Task: estimate the RPBE result for W on the Si site at the (011) twin boundary in C54 TiSi2 (one solute atom per 1.13 nm², with a the shortest axis and c the longest) (remark: not checked against measurements).
Answer: solute segregation energy to the energetically preferred site from a substitutional site in bulk TiSi2 (negative if bound) -0.32 eV

Q: What does PBEsol (partly with r2SCAN force constants) + T-matrix and Boltzmann transport give for Cl in an interstitial position in 3C-silicon carbide (space group F-43m) (charge +1, no free-carrier scattering, 1e20 defects/cm³) (remark: the same calculation in r2SCAN missed its lab check on dopants that give free carriers; the defect's scattering is probably a little low; may not be converged in the phonon mesh; from a small supercell, whose images affect the defect strongly)?
A: The lattice thermal conductivity at room temperature with a boundary scattering length of 20 nm is 29.3 W/(m·K), the lattice thermal conductivity at room temperature with a boundary scattering length of 100 nm is 63.4 W/(m·K) and the lattice thermal conductivity at room temperature with a boundary scattering length of 1000 nm is 107 W/(m·K).

Task: estimate the HSE06 + Boltzmann transport with a constant mean free path result for Zr2Al4C5 (space group R-3m) (r2SCAN structure) (remark: not checked against measurements).
Answer: transverse orbital magnetoresistance Δρ/ρ at Bλ = 100 T nm (averaged over three axes) 1.4 %, transverse orbital magnetoresistance Δρ/ρ at Bλ = 1000 T nm (averaged over three axes) 52 %, orbital Δρ∥/ρ0 averaged over three axes at Bℓ = 100 T·nm 0.49 % and orbital Δρ∥/ρ0 averaged over three axes at Bℓ = 1000 T·nm 8.5 %

Task: estimate the HSE06 on r2SCAN geometries result for a Zn atom (bonded to 4 O; 3.31 Å from the defect) at an O vacancy (charge 0; the missing O was bonded to 2 In, 1 Ga and 1 Zn; nearest metals In at 2.1 Å, Zn at 2.2 Å, In at 2.3 Å, Ga at 2.4 Å and Zn at 3.3 Å) in amorphous InGaZnO4 (remark: such values missed their lab check; a learned potential made the glass).
Answer: C_Q(⁶⁷Zn) 22.2 MHz

Q: What does r2SCAN ΔSCF on r2SCAN+rVV10 geometries give for an N atom (in C6H19N2Si, which has no bond to the surface; bonded to 2 C and Si) of reacted SiMe2(NMe2)2 (turned into C6H19N2Si (with H from the slab, with no bond to the surface)) on (001)-oriented anatase TiO2 after surface hydroxylation (4.7 × 10¹⁴ terminal OH groups/cm²) (coverage 0.78 per nm²) (remark: not checked against measurements; the real surface's full reconstruction is left out; other products may be lower)?
A: The N 1s photoemission peak shift on the binding-energy scale, taking N coordinated to 2 C and one Si in vapor-phase SiMe2(NMe2)2 as zero is 1.00 eV, the N 1s core-level shift in the initial-state approximation, referenced to N bonded to 2 C and Si in gaseous Me2Si(NMe2)2 is 1.91 eV and the final-state screening contribution to the N 1s core-level shift vs N bound to 2 C and one Si in gaseous bis(dimethylamino)dimethylsilane is -0.91 eV.

Q: What does transition-state theory on r2SCAN+rVV10 give for the reaction HfCl4 → HfCl3* + Cl* at a full inhibitor layer of ethanol (bound by EtOH → C2H5O* + ½ H2; 6.7 per nm²) on bare tungsten(110) (1.48 nm² cell, gas at 10 Pa) (remark: not checked against measurements; from a constrained structure, not a true saddle; includes a rearrangement of the surface; the inhibitors move aside, over an unknown barrier; the top may be a constrained point on the way into the layer; with estimated vibrations)?
A: The Arrhenius parameter Ea for the rate constant from the adsorbed state at 250 °C is 1.10 eV, the log10 of the attempt frequency for reaction from the adsorbed state in s⁻¹ at 250 °C is 12.1, the log k (base 10, k in s⁻¹) for the surface reaction from the adsorbed state at 250 °C is 1.6 and the log10 of the fraction of impinging molecules that react at 250 °C is -12.0.

Q: What does r2SCAN+rVV10 give for a surface O atom (bonded to 2 Ru, and to Ti of the adsorbate; 0.5 Å above the adsorbate-free surface's top heavy atom) beside intact adsorbed TiI4 on Ru(0001), with a quarter layer of O in hcp hollows (2×2) (coverage 0.99 per nm²) (remark: partly dissociated, with a bond stretched by over 18%; at best metastable, as a reacted form is lower; a bond of the surface opens)?
A: The shortest O-Ru bond distance is 2.13 angstrom, the longest O-Ru bond distance is 2.20 angstrom and the length of the O-Ti bond to the adsorbed species is 1.77 angstrom.

Q: What does LAK + Boltzmann transport with a constant mean free path give for Lu4Ni13C4 (space group Cmmm) (r2SCAN structure, axes c < a < b) (remark: the same calculation in r2SCAN missed its lab check)?
A: The 295 K Hall concentration (unsigned, from the mean Hall coefficient) is 12.2 ×10²² cm⁻³ and the μ_Hall/ℓ (T = 295 K, MFP ℓ in nm) is 0.205 cm²/(V s).

Q: What does transition-state theory on ωB97M-V//r2SCAN+rVV10 with a CCSD(T) cluster correction give for the etch step (*Si)2(*SiH)GeF + HF(g) → (*Si)(*SiH)GeF2 + *SiH (HF breaking the Ge-Si back bond; Ge in place of the reacting Si atom) on Si(100)-(2×1), with one H on each dimer atom (1.18 nm² cell) (remark: r2SCAN+rVV10 missed its lab check on barriers)?
A: The log10(rate/s⁻¹) per free site, from the gas at 1 Torr and 25 °C is -24.9, the log10(rate/s⁻¹) per free site, from the gas at 1 Torr and 250 °C is -12.9, the log10(rate/s⁻¹) per free site, from the gas at 1 Torr and 600 °C is -6.4, the lg(k/s⁻¹) at 25 °C, reactant already adsorbed is -22.8, the lg(k/s⁻¹) at 250 °C, reactant already adsorbed is -7.6 and the lg(k/s⁻¹) at 600 °C, reactant already adsorbed is 0.5.

Task: estimate the HSE06 result for Hf0.75Zr0.25O2:Sr (Pca2₁, 3.12% cation-site substitution, 1.56% of O sites vacant for charge balance) (stress-free, one quasi-random Hf23Zr8SrO63 cell, single domain, axis 1 the long one and 3 along the polarization as counted from fluorite) (remark: not checked against measurements).
Answer: piezoelectric coefficient e33 -1.28 C m⁻², piezoelectric coefficient e31 -1.74 C m⁻², piezoelectric coefficient e32 -1.56 C m⁻², piezoelectric coefficient e15 -0.31 C m⁻² and piezoelectric coefficient e24 0.49 C m⁻²

Task: estimate the RPBE//rev-vdW-DF2 result for the ligand dissociation step RhO(Me-amd)(ad) → RhO(ad) + Me-amd(ad) on rhodium (111) (Me-amd: N,N'-dimethylacetamidinate) (remark: this method puts whole depositions too far uphill).
Answer: ΔE of reaction with adsorbates at infinite separation 0.06 eV

Task: estimate the optB88-vdW//rev-vdW-DF2 result for SiH3 on Co/Si-terminated CoSi(100) with 8.5 preadsorbed Cl atoms/nm² (1.17 nm² cell) (remark: the same calculation in rev-vdW-DF2 missed its lab check on clean surfaces; the surface itself rearranges).
Answer: ΔE_form (ref. SiH4(g) and H2(g)) 0.25 eV and E_ads − E_ads(clean surface), positive if weaker 1.27 eV

Task: estimate the r²SCAN result for an O atom (bonded to 1 In and 3 Zn at 2.00 to 2.19 Å) in a-InGaZnO (In:Ga:Zn = 1:1:4) (defect-free, quenched sample 2) (remark: such values missed their lab check; a learned potential made the glass).
Answer: C_Q(¹⁷O) 2.13 MHz and η (EFG) 0.75

Q: What does r2SCAN+rVV10 give for the reaction Si2H6(g) → Si2H5* + H* (dissociative adsorption) at the two atoms of one dimer (bare Si and bare Si) on clean Si(001)-(2×1) with a subsurface Ga atom under the reaction site (2.36 nm² cell) (remark: not checked against measurements)?
A: The adsorption energy before reaction (negative if bound) is -0.59 eV and the reaction energy ΔE, separated reactants → product is -2.53 eV.

Q: What does r2SCAN+rVV10 give for Hf0.5Zr0.5O2:Al (Pca2₁, 6.25% cation-site substitution, 1.56% of O sites vacant for charge balance) ((001) film at +1% biaxial strain, one quasi-random Hf15Zr15Al2O63 cell, single domain, axis 1 the long one and 3 along the polarization as counted from fluorite) (remark: not checked against measurements)?
A: The elastic modulus C44 is 73 GPa, the elastic modulus C55 is 54 GPa and the elastic modulus C66 is 91 GPa.

Q: What does RPBE on r2SCAN geometries give for Co in an interstitial position in pentatitanium trisilicide (space group P63/mcm) (remark: not checked against measurements)?
A: The E_sol(Co) vs. bulk Co is 0.53 eV.

Task: estimate the r2SCAN-D4//ωB97X-D3(BJ) result for dissociative electron attachment to gas-phase SeH producing Se⁻ and H (remark: not checked against measurements).
Answer: thermochemical reaction threshold ΔE(0 K) 1.20 eV

Task: estimate the rev-vdW-DF2 result for the band of the antisymmetric deformation of CH3 bonded to Si (6 modes per cell) at the reacting site after the step N-H* + SiMe3Cl → N-SiMe3* + HCl on β-Si3N4(0001) surface terminated with 6.0 NH2 and 6.0 NH per nm² (1.5 nm² cell) (remark: not checked against measurements; the product may have lower forms).
Answer: surface-normal component of the infrared intensity per cell 5.2 km/mol

Q: What does r2SCAN+rVV10 give for butyl(dimethylamino)dimethylsilane adsorbed on amorphous HfO2 with 6.7 OH per nm² (1.19 nm² cell) (remark: crowded by its periodic images; one patch of a glass that a learned potential made)?
A: The shortest nitrogen–hafnium distance, from the molecule to the surface is 2.69 angstrom, the maximum adsorption-induced Si–N bond stretching in the molecule is 5 % and the Bader net charge of the adsorbate is 0.02 e.

Q: What does r²SCAN give for wurtzite GaN with Ca on 8.33% of the cation sites and Si on 8.33% of the cation sites ((0001) film at +2% biaxial strain, one quasi-random Ga40Ca4Si4N48 cell, single domain) (remark: not checked against measurements)?
A: The elastic modulus C11 is 284 GPa, the elastic modulus C12 is 98 GPa, the elastic modulus C13 is 94 GPa, the elastic modulus C33 is 304 GPa and the elastic modulus C44 is 89 GPa.

Task: estimate the r²SCAN result for a Ga atom (bonded to 4 O; 3.82 Å from the defect) at interstitial H (charge +1; as a hydroxyl; nearest metals Zn at 2.4 Å, Zn at 2.5 Å, Zn at 2.5 Å, Zn at 2.6 Å and Ga at 2.8 Å) in a-InGaZnO (In:Ga:Zn = 1:3:6) (remark: not checked against measurements; a learned potential made the glass; without the cell's charged background, about 0.2 eV higher per unit of positive charge; with the core hole its sign may differ).
Answer: initial-state Ga 1s core-level binding energy shift relative to the Ga average in the defect-free film 0.00 eV and initial-state chemical shift of the Ga 1s XPS binding energy from the same atom's defect-free value 0.03 eV

Q: What does PBE0-D3(BJ) on r2SCAN+rVV10 geometries give for the reaction Si-N + H2O → Si-OH + H-N of one molecule with one Si-N bond in a-SiBCN containing 8 at.% H (Si28B24N54C8H10 cell) (at one 1.72 Å bond picked as typical, with the attacked Si bonded to 3 N and 1 C, and the leaving N to 1 B and 2 Si at angles of 108° and 117° to the bond) (remark: the glass is a bond-switching model; this glass's gap and easiest reactions may be those of defects; the attacked bond doesn't fully break)?
A: The calculated supercell bandgap at the Γ point in the transition state is 3.88 eV and the calculated Eg (supercell, Γ, product state) is 4.00 eV.

Task: estimate the ωB97M-V/SMD//B3LYP-D4 result for Si(SiH3)(OH)2-H + HF (Si-H cleavage in water, Si cluster model) (3 further explicit waters, etchant at 1 mol/L, associative path) (remark: this method missed its lab check).
Answer: electronic energy change on forming the reactant complex from the isolated reactants -37.2 kJ/mol, Eel(TS1) − Eel(separated reactants) for Si–F bond formation with H transfer -6.0 kJ/mol, electronic energy change on forming the intermediate adduct from the isolated reactants -18.4 kJ/mol, electronic energy change from the separated reactants to the second transition state, in which the Si–H bond is cleaved and H is transferred 8.5 kJ/mol and E_elec(PC) rel. to isolated reactants -120.8 kJ/mol

Q: What does r2SCAN+rVV10 give for HfO2:Be (Pca2₁, 3.12% cation-site substitution, 1.56% of O sites vacant for charge balance) ((111) film at +2% biaxial strain, one quasi-random Hf31BeO63 cell) (remark: not checked against measurements)?
A: The calculated electronic band gap (counting any defect levels) is 4.49 eV.

Task: estimate the rev-vdW-DF2//r2SCAN+rVV10 result for the reaction Cu(CH3)* + Cl* → Cu vacancy + CuCl(CH3)(g) at a top Cu atom (originally bonded to 4 Cl) on CuCl2(001) facet (1.67 nm² cell) (remark: not checked against measurements; a lower magnetic state may exist; a state may be metastable; an electron also moves, which the equation doesn't show; its electronic state is in doubt).
Answer: E_des of the etch product 3.01 eV

Q: What does ωB97M-V//ωB97X-D3(BJ) give for the gas-phase dissociative electron attachment e⁻ + IrOF3 → IrOF2 + F⁻ (remark: not checked against measurements)?
A: The thermochemical reaction threshold ΔE(0 K) is -0.50 eV.

Q: What does r2SCAN+rVV10 give for single Al atom on free-standing monolayer 1H-MoTe2 with one Te of the top layer substituted by O (at the transition state for passing through)?
A: The sheet distortion energy (E_dist) is 2.66 eV.

Q: What does harmonic transition-state theory on rev-vdW-DF2 give for the reaction Sc(MeCp)* + H* → Sc* + MeCpH* on Al/Sc-terminated Al3Sc(111) (MeCpH: 1-methylcyclopentadiene) (remark: this method missed its lab check on barriers; only an estimate, as no saddle converged)?
A: The log₁₀(k1/s⁻¹), forward step, per site with θ = 1 for each adsorbed reactant, T = 200 °C is -17.0, the log₁₀(k1/s⁻¹), forward step, per site with θ = 1 for each adsorbed reactant, T = 300 °C is -12.0, the log₁₀(k1/s⁻¹), forward step, per site with θ = 1 for each adsorbed reactant, T = 400 °C is -8.5 and the log10 of the reverse rate coefficient in s⁻¹ per surface site at 300 °C, for unit coverages of the reacting species is 7.7.

Task: estimate the B2GP-PLYP-D3(BJ)//ωB97X-D3(BJ) result for the reaction AlF(NH2)2(g) + e⁻ → Al(NH2)2⁻(g) + F(g) (remark: not checked against measurements).
Answer: thermochemical reaction threshold ΔE(0 K) 5.89 eV

Q: What does ωB97M-V//ωB97X-D3(BJ) give for the gas-phase reaction TiCl3(NH3)⁻ → TiCl3⁻ + NH3 (remark: not checked against measurements)?
A: The E_diss at 0 K is 0.67 eV.

Q: What does r2SCAN+rVV10 give for rock salt AlN with B on 6.25% of the cation sites (stress-free, one quasi-random Al45B3N48 cell)?
A: The effective coordination number of Al is 5.8, the mean bond length around Al is 2.013 angstrom, the effective coordination number of B is 3.0, the mean bond length around B is 1.501 angstrom, the effective coordination number of N is 4.9 and the mean bond length around N is 1.915 angstrom.

Task: estimate the PBE0-D3(BJ)//ωB97X-D3(BJ) result for gaseous WOCl4(SMe2) (name: tetrachloro(dimethyl sulfide)oxotungsten) (remark: not checked against measurements).
Answer: vertical ionization potential 9.51 eV, E(neutral) − E(anion) with both at the neutral equilibrium geometry 3.01 eV, electron affinity E(optimized neutral) − E(optimized anion) 3.25 eV and vertical photodetachment energy of the anion 3.46 eV